{"compound": "Ca11PbO12", "space_group": "P-3m1", "method": "DFT-HSE06", "computed band gap with SOC [eV]": 2.75, "density [g/cm^3]": 4.10, "E_hull (compound itself excluded from the hull) [meV/atom]": 36}
{"compound": "Sr16Ag2Zr3Ti11O48", "space_group": "No. 1", "method": "r2SCANh", "computed band gap with SOC [eV]": 1.19, "E_hull (compound itself excluded from the hull) [meV/atom]": 52}
{"compound": "PbIn16Se7S16", "space_group": "Cmm2", "method": "HSEsol", "computed band gap with SOC [eV]": 1.81, "E_hull (compound itself excluded from the hull) [meV/atom]": 79}
{"compound": "PdCd15Ge8Si8P32", "space_group": "No. 81", "method": "r2SCANh", "computed band gap with SOC [eV]": 0.73, "density [g/cm^3]": 4.32, "E_hull (compound itself excluded from the hull) [meV/atom]": 21}
{"compound": "RbInO2", "space_group": "No. 61", "method": "DFT-HSE06", "computed band gap with SOC [eV]": 3.34, "E_hull (compound itself excluded from the hull) [meV/atom]": 6}
{"compound": "Mg3Zn12GeF32", "space_group": "No. 65", "method": "DFT-HSE06", "computed band gap with SOC [eV]": 4.48}
{"compound": "BaMg3CrO4(PO4)2", "space_group": "No. 147", "method": "DFT-HSE06", "computed band gap with SOC [eV]": 4.10}
{"compound": "Tl2Ho5In(AsO4)8", "space_group": "Pmm2", "method": "DFT-HSE06", "remark": "4f levels left out", "computed band gap with SOC [eV]": 3.92}
{"compound": "Li6Cd2ZnSi3Se12", "space_group": "Pc", "method": "DFT-HSE06", "computed band gap with SOC [eV]": 3.52}
{"compound": "(NH4)8(SeO3I)(IO4)7", "space_group": "No. 1", "method": "HSE06+D3", "computed band gap with SOC [eV]": 2.87, "density [g/cm^3]": 3.15, "E_hull (compound itself excluded from the hull) [meV/atom]": 387}
{"compound": "RbTl3Cr2V2Cl12", "space_group": "Pm", "method": "DFT-HSE06", "computed band gap with SOC [eV]": 3.11}
{"compound": "PdHf7Ge16O48", "space_group": "No. 3", "method": "DFT-HSE06", "computed band gap with SOC [eV]": 3.26}
{"compound": "Al15Ti8IrO40", "space_group": "No. 1", "method": "DFT-HSE06", "computed band gap with SOC [eV]": 2.20, "density [g/cm^3]": 4.10, "E_hull (compound itself excluded from the hull) [meV/atom]": 46}
{"compound": "Sr19In2Sn19O40", "space_group": "C2", "method": "HSE06+D3", "computed band gap with SOC [eV]": 0.68, "density [g/cm^3]": 5.05, "E_hull (compound itself excluded from the hull) [meV/atom]": 232}
{"compound": "In14AlSb3As12", "space_group": "No. 82", "method": "DFT-HSE06", "computed band gap with SOC [eV]": 0.30, "density [g/cm^3]": 5.49, "E_hull (compound itself excluded from the hull) [meV/atom]": 15}
{"compound": "Li2Ag8Be5Ge4SiS20", "space_group": "C2", "method": "DFT-HSE06", "computed band gap with SOC [eV]": 3.00, "density [g/cm^3]": 4.01, "E_hull (compound itself excluded from the hull) [meV/atom]": 2}
{"compound": "La8Ti7IrNb7WO48", "space_group": "No. 1", "method": "r2SCANh", "computed band gap with SOC [eV]": 1.58, "E_hull (compound itself excluded from the hull) [meV/atom]": 13}
{"compound": "Te20O41", "space_group": "No. 1", "method": "DFT-HSE06", "computed band gap with SOC [eV]": 3.68}
{"compound": "AuSc23Se24S24", "space_group": "No. 1", "method": "DFT-HSE06", "computed band gap with SOC [eV]": 1.16}
{"compound": "BiSn4V15O48", "space_group": "No. 1", "method": "DFT-HSE06", "computed band gap with SOC [eV]": 3.12}
{"compound": "Mg3Zn15Ge2F40", "space_group": "No. 1", "method": "DFT-HSE06", "computed band gap with SOC [eV]": 4.83, "E_hull (compound itself excluded from the hull) [meV/atom]": 39}
{"compound": "BiSbO4", "space_group": "Pnna", "method": "DFT-HSE06", "computed band gap with SOC [eV]": 3.99, "E_hull (compound itself excluded from the hull) [meV/atom]": -68}
{"compound": "Hf7AsO16", "space_group": "No. 1", "method": "DFT-HSE06", "computed band gap with SOC [eV]": 3.84}
{"compound": "Cs6Li5AlAs2Te2Se2", "space_group": "No. 28", "method": "DFT-HSE06", "computed band gap with SOC [eV]": 2.04}
{"compound": "Ca23HgSb8(BO3)8", "space_group": "No. 187", "method": "r2SCANh", "computed band gap with SOC [eV]": 1.62, "density [g/cm^3]": 3.66, "E_hull (compound itself excluded from the hull) [meV/atom]": 36}
{"compound": "GaTi4Ge2AsO16", "space_group": "Pmma", "method": "DFT-r2SCAN", "computed band gap with SOC [eV]": 1.79}
{"compound": "Al31Ge2Sb15As16", "space_group": "P1", "method": "HSEsol", "computed band gap with SOC [eV]": 1.18, "density [g/cm^3]": 4.11, "E_hull (compound itself excluded from the hull) [meV/atom]": 38}
{"compound": "Cs5Rb10Cu15SbO4(AsO4)9", "space_group": "No. 8", "method": "DFT-HSE06", "computed band gap with SOC [eV]": 3.24}
{"compound": "Rb9Mg3H14F", "space_group": "No. 140", "method": "DFT-HSE06", "computed band gap with SOC [eV]": 4.10}
{"compound": "KTaW5S12", "space_group": "No. 6", "method": "DFT-HSE06", "computed band gap with SOC [eV]": 1.92}
{"compound": "LiZn6Al17Te32", "space_group": "P-4", "method": "DFT-HSE06", "computed band gap with SOC [eV]": 2.23, "density [g/cm^3]": 4.70, "E_hull (compound itself excluded from the hull) [meV/atom]": 4}
{"compound": "Cu4Mg3TeO8", "space_group": "No. 166", "method": "DFT-HSE06", "computed band gap with SOC [eV]": 1.27}